Simulation summary

Compound; Case; Method; Remark; Result
HfO2 on the In-terminated InAs(001) surface; mean line of the regular O atoms inside the amorphous HfO2 in a stack; PBEsol ΔSCF on HSE06 geometries; one small model of the interface; O 1s binding energy relative to the InAs VBM, calibrated to one measured peak 530.26 eV
hydroxylated monoclinic ZrO2(-111), with 4.5 bridging OH per nm²; "surface O atom (bonded to Zr, and to Hf of the adsorbate; 0.4 Å above the adsorbate-free surface's top heavy atom) beside the adsorbed product of the step O-H* + O-Hf(C5H5)(NMe2)2* → (O)2Hf(C5H5)(NMe2)* + HNMe2 (earlier: HfCp(NMe2)3 binds at O-H and loses NMe2 as HNMe2), coverage 0.75 per nm²"; r2SCAN ΔSCF on r2SCAN+rVV10 geometries; "its lab check passed, but had no case like this; the product may have lower forms"; "binding energy E_b of the oxygen 1s level with respect to the vacuum level of the surface without adsorbates (calibrated to one measured line) 534.25 eV; O 1s BE shift from the substrate signal -0.41 eV; O 1s XPS shift due to initial-state effects, measured from the substrate's own peak -0.48 eV; final-state component of the O 1s CLS (referenced to the substrate line) 0.07 eV"
hydroxylated (-111) surface of monoclinic HfO2 with 2.3 terminal and 2.3 bridging OH groups per nm²; "surface O atom (bonded to H and Hf, and to Hf of the adsorbate; level with the adsorbate-free surface's top heavy atom) beside intact adsorbed Hf(NMe2)4, coverage 0.76 per nm²"; PBEsol ΔSCF on r2SCAN+rVV10 geometries; "its lab check passed, but had no case like this; at best metastable, as a reacted form is lower"; "binding energy E_b of the oxygen 1s level with respect to the vacuum level of the surface without adsorbates (calibrated to one measured line) 536.94 eV; O 1s BE shift from the substrate signal 1.59 eV"
Ir(111) slab with a p(2×2) array of O adatoms in threefold fcc positions (¼ monolayer); "surface O atom (bonded to N of the adsorbate; 1.9 Å above the adsorbate-free surface's top heavy atom) beside reacted NF3 (split into NO (with O from the slab, with no bond to the surface) and 3 × F (on Ir)), coverage 0.98 per nm²"; r2SCAN ΔSCF on r2SCAN+rVV10 geometries; "its lab check passed, but had no case like this; other products may be lower"; oxygen 1s electron binding energy below the Fermi level after calibration against a single experimental peak 534.19 eV
a-SiO2 (4.1 OH/nm²); "O atom (in C2H8NOSi; bonded to H and Si; accepting an H bond from O, donating an H bond to O) of the adsorbed product of the step O-SiH(NMe2)2* + H2O → O-SiH(NMe2)(OH)* + HNMe2 (earlier: SiH(NMe2)3 binds at O-H and loses NMe2 as HNMe2), coverage 0.69 per nm²"; r2SCAN ΔSCF on r2SCAN+rVV10 geometries; "its lab check passed, but had no case like this; one small patch, and a learned potential made the glass; the surface is metastable, as it has a lower form; the product may have lower forms"; "binding energy E_b of the oxygen 1s level with respect to the vacuum level of the surface without adsorbates (calibrated to one measured line) 538.06 eV; O 1s BE shift from the substrate signal -0.14 eV; O 1s XPS shift due to initial-state effects, measured from the substrate's own peak -0.43 eV; final-state component of the O 1s CLS (referenced to the substrate line) 0.29 eV"
bare Cu(111); "O atom (in OH; bonded to H, and to 3 Cu of the surface) of reacted HO2 (split into OH (on Cu) and O (on Cu)), coverage 1.14 per nm²"; RPBE ΔSCF on r2SCAN+rVV10 geometries; other products may be lower; oxygen 1s electron binding energy below the Fermi level after calibration against a single experimental peak 531.17 eV
amorphous Al2O3 between Mo(110) electrodes; "O atom (bonded to 4 Al at 1.90 to 2.06 Å; 3.7 Å into the amorphous Al2O3 from the electrode's outer plane) in a stack"; LAK ΔSCF on r2SCAN geometries; "atoms' shifts narrowly missed their lab check; one small model of the interface; the stack has a lower, rebuilt form; the oxide's binding energies are probably too high"; O 1s CEBE (zero at E_F, scale calibrated to one measured line) 531.71 eV
a-InGaZnO4 (6.9 OH/nm²); "surface O atom (bonded to Ga and In, and to In of the adsorbate; 0.5 Å below the adsorbate-free surface's top heavy atom) beside the adsorbed product of the step O-H* + In(acac)3 → O-In(acac)2* + Hacac, coverage 0.86 per nm²"; r2SCAN ΔSCF on r2SCAN+rVV10 geometries; "its lab check passed, but had no case like this; one small patch, and a learned potential made the glass; the surface is metastable, as it has a lower form; the product may have lower forms"; "binding energy E_b of the oxygen 1s level with respect to the vacuum level of the surface without adsorbates (calibrated to one measured line) 534.73 eV; O 1s BE shift from the substrate signal 0.19 eV; O 1s XPS shift due to initial-state effects, measured from the substrate's own peak -0.12 eV; final-state component of the O 1s CLS (referenced to the substrate line) 0.31 eV"
bare a-Al2O3; "surface O atom (bonded to H and 2 Al; donating an H bond to F; 0.2 Å below the adsorbate-free surface's top heavy atom) beside reacted HF (split into F (on Al) and H (on O)), coverage 0.90 per nm²"; r2SCAN ΔSCF on r2SCAN+rVV10 geometries; "its lab check passed, but had no case like this; one small patch, and a learned potential made the glass; other products may be lower"; "binding energy E_b of the oxygen 1s level with respect to the vacuum level of the surface without adsorbates (calibrated to one measured line) 538.16 eV; O 1s BE shift from the substrate signal 1.29 eV; O 1s XPS shift due to initial-state effects, measured from the substrate's own peak 0.50 eV; final-state component of the O 1s CLS (referenced to the substrate line) 0.79 eV"
Mo(110) surface with a 1/2 ML (2×1) oxygen overlayer in threefold sites; "O atom (bonded to H and C; donating an H bond to O) of intact adsorbed CF3COOH, coverage 0.89 per nm²"; PBEsol ΔSCF on r2SCAN+rVV10 geometries; "its lab check passed, but had no case like this; at best metastable, as a reacted form is lower"; oxygen 1s electron binding energy below the Fermi level after calibration against a single experimental peak 533.10 eV
bare Ru(0001) slab; "O atom (in C9H10O3Ru; bonded to C) of reacted tricarbonyl(2,3-dimethylbutadiene)ruthenium (split into C8H10O2Ru (on Ru) and CO (on Ru)), coverage 0.99 per nm²"; r2SCAN ΔSCF on r2SCAN+rVV10 geometries; "its lab check passed, but had no case like this; other products may be lower; a charge-transfer final state, so the main line may lie higher"; oxygen 1s electron binding energy below the Fermi level after calibration against a single experimental peak 532.40 eV
Si3N4(0001) (β phase, NH2: 6.0 nm⁻², NH: 6.0 nm⁻²); "O atom (in C3H9HfO3; bonded to C and Hf; one of 3 alike) of the adsorbed product of the step N-H* + Hf(OMe)4 → N-Hf(OMe)3* + MeOH, coverage 0.67 per nm²"; PBEsol ΔSCF on r2SCAN+rVV10 geometries; "its lab check passed, but had no case like this; the product may have lower forms"; binding energy E_b of the oxygen 1s level with respect to the vacuum level of the surface without adsorbates (calibrated to one measured line) 534.59 eV
amorphous SiO2 between Pt(111) electrodes; "O atom (bonded to 1 Si at 1.62 Å and 2 Pt at 2.15 to 2.23 Å; 1.7 Å into the amorphous SiO2 from the electrode's outer plane) in a stack"; r2SCAN ΔSCF; "atoms' shifts narrowly missed their lab check; one small model of the interface; the stack has a lower, rebuilt form; the oxide's binding energies are probably too high"; O 1s CEBE (zero at E_F, scale calibrated to one measured line) 529.84 eV
amorphous HfO2 on amorphous In2O3; mean line of the regular O atoms inside the amorphous In2O3 in a stack; r2SCAN ΔSCF on HSE06 geometries; one small model of the interface; O 1s BE vs. amorphous In2O3 VBM (calibrated to one measured line) 528.15 eV
TiN(111) covered by 2/3 ML O + 1/3 ML OH, both on the N sites that continue the bulk lattice; "O atom (in O2; bonded to O, and to Ti of the surface; one of 2 alike) of reacted O3 (split into O (on Ti) and O2 (on Ti)), coverage 1.08 per nm²"; r2SCAN ΔSCF on r2SCAN+rVV10 geometries; "its lab check passed, but had no case like this; an idealized termination; other products may be lower"; oxygen 1s electron binding energy below the Fermi level after calibration against a single experimental peak 531.48 eV
clean (010) surface of β-Ga2O3; "surface O atom (bonded to 2 Ga, and to Mo of the adsorbate; 0.1 Å above the adsorbate-free surface's top heavy atom) beside the adsorbed product of the step MoO2Cl2 → MoO2Cl* + Cl*, coverage 0.73 per nm²"; PBEsol ΔSCF on r2SCAN+rVV10 geometries; "its lab check passed, but had no case like this; the surface is metastable, as it has a lower form; the product may have lower forms"; "binding energy E_b of the oxygen 1s level with respect to the vacuum level of the surface without adsorbates (calibrated to one measured line) 537.42 eV; O 1s BE shift from the substrate signal 0.99 eV"
amorphous Al2O3 layer contacted on both sides by Ru(0001); "O atom (bonded to 2 Al at 1.74 to 1.79 Å and 1 Ru at 2.11 Å; 2.1 Å into the amorphous Al2O3 from the electrode's outer plane) in a stack"; r2SCAN ΔSCF; "atoms' shifts narrowly missed their lab check; one small model of the interface; the stack has a lower, rebuilt form; the oxide's binding energies are probably too high"; O 1s CEBE (zero at E_F, scale calibrated to one measured line) 530.49 eV
gaseous isocyanic acid (HNCO); O atom (bonded to C), isolated molecule; RPBE ΔSCF on r2SCAN+rVV10 geometries; -; "O 1s ionization potential (IP, relative to vacuum, aligned to one experimental line) 540.18 eV; O 1s core-level shift with respect to O bound to 2 H atoms in gaseous H2O 0.28 eV"
bare Co(0001); O atom (bonded to H and C) of intact adsorbed acetic acid, coverage 1.19 per nm²; PBEsol ΔSCF on r2SCAN+rVV10 geometries; -; oxygen 1s electron binding energy below the Fermi level after calibration against a single experimental peak 533.62 eV
bare, distorted (100) surface of cubic TaN; O atom (bonded to Ta of the surface) of reacted N2O (split into N2 (on Ta) and O (on Ta)), coverage 0.65 per nm²; r2SCAN ΔSCF on r2SCAN+rVV10 geometries; "its lab check passed, but had no case like this; the thin slab distorts; the surface is metastable, as it has a lower form; the slab is probably too thin, so it may be 0.4 eV off; other products may be lower"; oxygen 1s electron binding energy below the Fermi level after calibration against a single experimental peak 530.04 eV
La-incorporated HfO2/SiO2 on Si(001); mean line of the regular O atoms inside the amorphous SiO2 on the channel's upper face in a stack; PBEsol ΔSCF on HSE06 geometries; one small model of the interface; binding energy of the oxygen 1s core level with respect to the top of the silicon valence band, calibrated on one measured line 532.57 eV
dimerized Ge(100) (2×1) fully covered by OH/H pairs, one per dimer, with the OH groups in line along one side of the row; "surface O atom (bonded to Ge, and to Mo of the adsorbate; level with the adsorbate-free surface's top heavy atom) beside the adsorbed product of the step O-H* + MoO2Cl2 → O-MoO2Cl* + HCl, coverage 0.78 per nm²"; HSE06 ΔSCF on r2SCAN+rVV10 geometries; "its lab check passed, but had no case like this; the product may have lower forms"; binding energy E_b of the oxygen 1s level with respect to the vacuum level of the surface without adsorbates (calibrated to one measured line) 535.67 eV
gaseous tetraisopropoxozirconium (Zr(OiPr)4); "O atom (bonded to C and Zr; one of 4 alike), isolated molecule"; r2SCAN ΔSCF on r2SCAN+rVV10 geometries; its lab check passed, but lacked some of these elements; "O 1s ionization potential (IP, relative to vacuum, aligned to one experimental line) 536.29 eV; O 1s core-level shift with respect to O bound to 2 H atoms in gaseous H2O -3.61 eV; initial-state term of ΔE_B(O 1s) relative to O attached to 2 H in H2O gas -0.91 eV; final-state term of ΔBE(O 1s) vs. gas-phase H2O (reference O bonded to 2 H) -2.70 eV"
TiN(001)/amorphous Al2O3/TiN(001) with an excess of 5.2 O atoms nm⁻²; "added O atom (bonded to 5 Ti at 2.06 to 2.25 Å; in the electrode's outer plane) at O on N's site (in the electrode's outer plane) in a stack"; LAK ΔSCF on r2SCAN geometries; "atoms' shifts narrowly missed their lab check; one small model of the interface; the stack has a lower, rebuilt form; the oxide's binding energies are probably too high"; O 1s CEBE (zero at E_F, scale calibrated to one measured line) 530.62 eV